First-principles data

Q: What does DFT (r2SCAN) give for ScNb₃Se₆ (space group #193)?
A: The electron DOS mass mde is 1.1 mₑ, the conduction band effective density of states Nc at 300 K is 2.9e+19 cm^-3, the CB1–CB2 separation is 0.38 eV, the mh* is 0.40 mₑ, the hole DOS effective mass is 0.38 mₑ and the VB effective density of states at 300 K is 5.9e+18 cm^-3.

Task: estimate the DFT (r2SCAN) result for TeO3 (space group Pnna).
Answer: electron DOS mass mde 0.45 mₑ, conduction band effective density of states Nc at 300 K 7.5e+18 cm^-3, CB1–CB2 separation 1.63 eV, mh* 2.9 mₑ, hole DOS effective mass 3.6 mₑ and VB effective density of states at 300 K 1.7e+20 cm^-3

Q: What does r2SCAN+rVV10 give for C₂₂H₂₆Br₂N₂O₂ (space group #2)?
A: The electron DOS mass mde is 5.8 mₑ, the conduction band effective density of states Nc at 300 K is 3.5e+20 cm^-3, the CB1–CB2 separation is 0.12 eV, the mh* is 15 mₑ, the hole DOS effective mass is 10 mₑ and the VB effective density of states at 300 K is 8.3e+20 cm^-3.

Q: What does r2SCAN+rVV10 give for RbBaCuCl₄ (space group #11)?
A: The electron DOS mass mde is 0.46 mₑ, the conduction band effective density of states Nc at 300 K is 7.8e+18 cm^-3, the CB1–CB2 separation is 0.78 eV, the mh* is 5.2 mₑ, the hole DOS effective mass is 8.3 mₑ and the VB effective density of states at 300 K is 6e+20 cm^-3.

Q: What does r2SCAN+U give for Fr2NaMoF6 (space group Fm-3m)?
A: The electron DOS mass mde is 0.25 mₑ, the conduction band effective density of states Nc at 300 K is 3.1e+18 cm^-3, the energy separation to the next conduction band of the same spin is 0.65 eV, the energy offset to the CBM of the other spin channel is 0.23 eV, the mh* is 24 mₑ and the hole DOS effective mass is 26 mₑ.

Q: What does r2SCAN+rVV10 give for Fr₃PaS₄ (space group #65)?
A: The electron DOS mass mde is 9.0 mₑ, the conduction band effective density of states Nc at 300 K is 6.7e+20 cm^-3, the CB1–CB2 separation is 0.00 eV, the mh* is 1.1 mₑ, the hole DOS effective mass is 1.1 mₑ and the VB effective density of states at 300 K is 3.1e+19 cm^-3.

Q: What does r2SCAN+rVV10 give for HgZrSe₂ (space group #166)?
A: The electron DOS mass mde is 0.93 mₑ, the conduction band effective density of states Nc at 300 K is 2.3e+19 cm^-3, the CB1–CB2 separation is 2.16 eV, the mh* is 0.33 mₑ, the hole DOS effective mass is 2.0 mₑ and the VB effective density of states at 300 K is 6.9e+19 cm^-3.

Task: estimate the DFT (r2SCAN) result for RbClF4 (space group C2/c).
Answer: electron DOS mass mde 17 mₑ, conduction band effective density of states Nc at 300 K 1.8e+21 cm^-3, CB1–CB2 separation 0.00 eV, mh* 10 mₑ, hole DOS effective mass 20 mₑ and VB effective density of states at 300 K 2.3e+21 cm^-3

Task: estimate the r2SCAN+rVV10 result for K₂RaSnPo₄ (space group #121).
Answer: electron DOS mass mde 0.33 mₑ, conduction band effective density of states Nc at 300 K 4.7e+18 cm^-3, CB1–CB2 separation 1.63 eV, mh* 0.79 mₑ, hole DOS effective mass 1.1 mₑ and VB effective density of states at 300 K 2.7e+19 cm^-3

Q: What does DFT (r2SCAN) give for YCuSe₂ (space group #10)?
A: The electron DOS mass mde is 0.41 mₑ, the conduction band effective density of states Nc at 300 K is 6.7e+18 cm^-3, the CB1–CB2 separation is 0.57 eV, the mh* is 0.70 mₑ, the hole DOS effective mass is 0.73 mₑ and the VB effective density of states at 300 K is 1.6e+19 cm^-3.

Q: What does r2SCAN+U give for Ti3O5F (space group P-1)?
A: The electron DOS mass mde is 4.5 mₑ, the conduction band effective density of states Nc at 300 K is 2.4e+20 cm^-3, the energy separation to the next conduction band of the same spin is 0.05 eV, the energy offset to the CBM of the other spin channel is 0.06 eV, the mh* is 4.5 mₑ and the hole DOS effective mass is 3.8 mₑ.

Q: What does DFT (r2SCAN) give for Ba2CaRe2N6 (space group C2/m)?
A: The electron DOS mass mde is 3.2 mₑ, the conduction band effective density of states Nc at 300 K is 1.4e+20 cm^-3, the CB1–CB2 separation is 0.68 eV, the mh* is 2.5 mₑ, the hole DOS effective mass is 6.0 mₑ and the VB effective density of states at 300 K is 3.7e+20 cm^-3.

Q: What does r2SCAN+U give for CoBPO₄(OH)₂ (space group #152)?
A: The electron DOS mass mde is 25 mₑ, the conduction band effective density of states Nc at 300 K is 3.1e+21 cm^-3, the energy separation to the next conduction band of the same spin is 0.00 eV, the energy offset to the CBM of the other spin channel is 1.35 eV, the hole DOS effective mass is 17 mₑ and the VB effective density of states at 300 K is 1.7e+21 cm^-3.

Task: estimate the r2SCAN+rVV10 result for Na₂AgAsSe₄ (space group #82).
Answer: electron DOS mass mde 2.5 mₑ, conduction band effective density of states Nc at 300 K 9.6e+19 cm^-3, CB1–CB2 separation 1.88 eV, mh* 1.7 mₑ, hole DOS effective mass 2.6 mₑ and VB effective density of states at 300 K 1.1e+20 cm^-3

Q: What does DFT (r2SCAN) give for antifluorite Mg₂Pb?
A: The electron DOS mass mde is 1.3 mₑ, the conduction band effective density of states Nc at 300 K is 3.7e+19 cm^-3, the CB1–CB2 separation is 0.00 eV, the mh* is 0.23 mₑ, the hole DOS effective mass is 1.2 mₑ and the VB effective density of states at 300 K is 3.1e+19 cm^-3.
Experiment gives it a hole mass of 0.35 m_e.

Task: estimate the r2SCAN+rVV10 result for Cs₃B₃Se₁₀ (space group #2).
Answer: electron DOS mass mde 3.5 mₑ, conduction band effective density of states Nc at 300 K 1.7e+20 cm^-3, CB1–CB2 separation 0.01 eV, mh* 2.4 mₑ, hole DOS effective mass 2.7 mₑ and VB effective density of states at 300 K 1.1e+20 cm^-3

Task: estimate the DFT (r2SCAN) result for RbCr₃Se₃ (space group #176).
Answer: electron DOS mass mde 3.3 mₑ, conduction band effective density of states Nc at 300 K 1.5e+20 cm^-3, energy separation to the next conduction band of the same spin 0.03 eV, mh* 6.4 mₑ, hole DOS effective mass 9.3 mₑ and VB effective density of states at 300 K 7.1e+20 cm^-3

Task: estimate the r2SCAN+rVV10 result for Cs₄Pr₃DyS₈ (space group #166).
Answer: electron DOS mass mde 0.89 mₑ, conduction band effective density of states Nc at 300 K 2.1e+19 cm^-3, CB1–CB2 separation 0.01 eV, mh* 1.0 mₑ, hole DOS effective mass 2.0 mₑ and VB effective density of states at 300 K 7e+19 cm^-3

Task: estimate the DFT (r2SCAN) result for HfNb₃(PO₄)₆ (space group #146).
Answer: electron DOS mass mde 5.9 mₑ, conduction band effective density of states Nc at 300 K 3.6e+20 cm^-3, energy separation to the next conduction band of the same spin 0.02 eV, energy offset to the CBM of the other spin channel 0.15 eV, mh* 10 mₑ and hole DOS effective mass 7.6 mₑ

Task: estimate the r2SCAN+rVV10 result for Rb2HoTmSe4 (space group P2/m).
Answer: electron DOS mass mde 1.2 mₑ, conduction band effective density of states Nc at 300 K 3.3e+19 cm^-3, CB1–CB2 separation 0.00 eV, mh* 0.70 mₑ, hole DOS effective mass 1.4 mₑ and VB effective density of states at 300 K 4.2e+19 cm^-3

Q: What does r2SCAN+rVV10 give for RbNaLiSb (space group #160)?
A: The electron DOS mass mde is 0.17 mₑ, the conduction band effective density of states Nc at 300 K is 1.8e+18 cm^-3, the CB1–CB2 separation is 3.30 eV, the mh* is 0.87 mₑ, the hole DOS effective mass is 2.6 mₑ and the VB effective density of states at 300 K is 1e+20 cm^-3.

Q: What does r2SCAN+rVV10 give for La₉Sb₁₆Br₃ (space group #176)?
A: The electron DOS mass mde is 1.3 mₑ, the conduction band effective density of states Nc at 300 K is 3.8e+19 cm^-3, the CB1–CB2 separation is 0.00 eV, the mh* is 1.0 mₑ, the hole DOS effective mass is 2.1 mₑ and the VB effective density of states at 300 K is 7.4e+19 cm^-3.

Task: estimate the r2SCAN+rVV10 result for Ba₄CaS₅ (space group #166).
Answer: electron DOS mass mde 1.1 mₑ, conduction band effective density of states Nc at 300 K 2.9e+19 cm^-3, CB1–CB2 separation 0.48 eV, mh* 1.6 mₑ, hole DOS effective mass 1.6 mₑ and VB effective density of states at 300 K 5.2e+19 cm^-3

Task: estimate the r2SCAN+rVV10 result for NaCaNpCl₆ (space group #163).
Answer: electron DOS mass mde 32 mₑ, conduction band effective density of states Nc at 300 K 4.6e+21 cm^-3, energy separation to the next conduction band of the same spin 0.00 eV, energy offset to the CBM of the other spin channel 0.83 eV, hole DOS effective mass 23 mₑ and VB effective density of states at 300 K 2.9e+21 cm^-3